- monoclinic Ga2InBSb3P (space group Cm, monoclinic): PET-OMat-S (machine-learned potential) lowest optical phonon at the zone centre (negative if imaginary) 29.64 cm⁻¹
- tetragonal Ni3Ta8C (space group P422, tetragonal): MACE-MPA-0 (machine-learned potential) lowest optical phonon at the zone centre (negative if imaginary) -65.82 cm⁻¹
- BaSO4 (space group I41/amd): DFT (PBEsol) lowest optical phonon at the zone centre (negative if imaginary) 73.01 cm⁻¹, mean electronic relative permittivity 2.749, long-wavelength refractive index (mean over directions) 1.658, birefringence (extraordinary less ordinary index) 0.103; vs expt.: BaSO4 (barite, Pnma): refractive index 1.64 (at 589.3 nm), size of the birefringence 0.012 (at 589 nm, approximate value)
- cubic Ni2ZrMg (space group Fm-3m, cubic), shear strain of +2.25% between the [001] and [110] directions: vdW-DF2 lowest optical phonon at the zone centre (negative if imaginary) 107.2 cm⁻¹
- 1T-platinum disulphide (space group P-3m1, trigonal), (10-10) in-plane biaxial strain of -1.5%: SevenNet-l3i5+D3(BJ) (machine-learned potential) lowest optical phonon at the zone centre (negative if imaginary) 236.8 cm⁻¹
- Ga3NPSb (space group P3m1), at 8 GPa: HSE06 hybrid DFT lowest optical phonon at the zone centre (negative if imaginary) 40.01 cm⁻¹
- tetragonal zirconium orthogermanate (space group I41/amd, tetragonal), (001) in-plane biaxial strain of -1%: DFT (PBEsol) lowest optical phonon at the zone centre (negative if imaginary) 81.07 cm⁻¹, mean lattice thermal conductivity at 300 K 12.79 W/(m K), lattice thermal conductivity across the c axis at 300 K 12.33 W/(m K), lattice thermal conductivity along the c axis at 300 K 13.72 W/(m K), mean lattice thermal conductivity at 300 K with a single isotope of each element 12.97 W/(m K)
- rhombohedral Cu2Ge3S2Se3 (space group R3m, rhombohedral), at p = 0.5 GPa: DFT (PBEsol) lowest optical phonon at the zone centre (negative if imaginary) -46.21 cm⁻¹
- tetragonal PdPt3 (space group I4/mmm, tetragonal), (001) in-plane biaxial strain of -1.5%: EAM (force field) lowest optical phonon at the zone centre (negative if imaginary) 106.7 cm⁻¹
- Rh2In2Sn (space group P-3m1), +3% biaxial strain in the (0001) plane, other dimensions held: SevenNet-l3i5 (machine-learned potential) lowest optical phonon at the zone centre (negative if imaginary) 67.02 cm⁻¹
- rhombohedral Zn3HgS2Te2 (space group R3m, rhombohedral): DFT (PBEsol) lowest optical phonon at the zone centre (negative if imaginary) 18.88 cm⁻¹
- rhombohedral Lu2MgSiO6 (space group R-3, rhombohedral): r²SCAN+D3(BJ) lowest optical phonon at the zone centre (negative if imaginary) 89.37 cm⁻¹, mean electronic relative permittivity 3.883, long-wavelength refractive index (mean over directions) 1.971, birefringence (extraordinary less ordinary index) -0.036